Simulation summary

| compound | system | functional | remark | result |
|---|---|---|---|---|
| Ru_2 cluster on fluorinated α-Al₂O₃(0001) (15.3 bridging F/nm²) | lowest form found, unreacted with the surface | HSE06+D3(BJ)//r2SCAN+rVV10 | the same calculation in r2SCAN+rVV10 missed its lab check | average adatom–adatom binding energy per atom of the cluster, isolated-adatom reference (positive = attractive) 0.91 eV; energy to remove one atom from the cluster as an isolated adatom 1.82 eV; average energy per atom needed to remove all atoms of the cluster from the surface to vacuum as free atoms 1.22 eV |
| Mo_2/4H-SiC(0001) with each topmost Si atom capped by one H | lowest form found, including any reaction with the surface | DFT-PBEsol | the same calculation in r2SCAN+rVV10 missed its lab check; it reacts with the surface, and a lower structure may well be missing | average adatom–adatom binding energy per atom of the cluster, isolated-adatom reference (positive = attractive) 1.03 eV |
| Zn_5 on bare Si(100)-p(2×2) with tilted (buckled) dimers | lowest form found, unreacted with the surface | r2SCAN+rVV10 | this method missed its lab check | average adatom–adatom binding energy per atom of the cluster, isolated-adatom reference (positive = attractive) 0.27 eV; energy to remove one atom from the cluster as an isolated adatom 0.66 eV; E_f/atom, referenced to the bulk metal -0.09 eV; average energy per atom needed to remove all atoms of the cluster from the surface to vacuum as free atoms 1.78 eV; energy required to break up into separate 3- and 2-atom clusters on the surface 0.59 eV |
| a 3-atom Ni cluster on θ-TaN(0001), with a full layer of NH in the places of the next N | lowest form found, unreacted with the surface | DFT-PBEsol | the same calculation in r2SCAN+rVV10 missed its lab check; rests on an intact structure that is metastable against reacting with the surface; an idealized termination | average adatom–adatom binding energy per atom of the cluster, isolated-adatom reference (positive = attractive) 0.57 eV; E_f/atom, referenced to the bulk metal 1.61 eV; average energy per atom needed to remove all atoms of the cluster from the surface to vacuum as free atoms 3.85 eV |
| cluster of 2 Mg atoms on Cu(100) | lowest form found, unreacted with the surface | RPBE | the same calculation in r2SCAN+rVV10 missed its lab check | average adatom–adatom binding energy per atom of the cluster, isolated-adatom reference (positive = attractive) 0.07 eV; energy to remove one atom from the cluster as an isolated adatom 0.15 eV; E_f/atom, referenced to the bulk metal -0.08 eV; average energy per atom needed to remove all atoms of the cluster from the surface to vacuum as free atoms 1.41 eV |
| Nb_3 on bare Ge(100)-p(2×2) with tilted (buckled) dimers | lowest form found, unreacted with the surface | DFT-PBEsol | the same calculation in r2SCAN+rVV10 missed its lab check; may include a change of the surface itself; an atom lies within the surface; the program warned about an electronic state; the flat form isn't level | average adatom–adatom binding energy per atom of the cluster, isolated-adatom reference (positive = attractive) 0.18 eV; E_f/atom, referenced to the bulk metal 1.01 eV; average energy per atom needed to remove all atoms of the cluster from the surface to vacuum as free atoms 6.69 eV |
| a 6-atom Bi cluster on Al(111) | lowest form found, unreacted with the surface | r2SCAN+rVV10 | this method missed its lab check | average adatom–adatom binding energy per atom of the cluster, isolated-adatom reference (positive = attractive) -0.11 eV; energy to remove one atom from the cluster as an isolated adatom -0.13 eV; average energy per atom needed to remove all atoms of the cluster from the surface to vacuum as free atoms 2.74 eV; energy required to break up into separate 4- and 2-atom clusters on the surface 0.00 eV; energy required to break up into separate 3- and 3-atom clusters on the surface 0.02 eV |
| Al_2 on β-Si₃N₄(10-10) (4.5 NH₂ nm⁻² and 4.5 NH nm⁻²) | lowest form found, unreacted with the surface | DFT-PBEsol | the same calculation in r2SCAN+rVV10 missed its lab check; may include a change of the surface itself | average adatom–adatom binding energy per atom of the cluster, isolated-adatom reference (positive = attractive) 0.52 eV; energy to remove one atom from the cluster as an isolated adatom 1.05 eV |